Calculated properties

the Cr5Te6(11-20) surface in P-31m, trigonal was studied in r2SCAN, where its surface energy equals 0.5 J/m².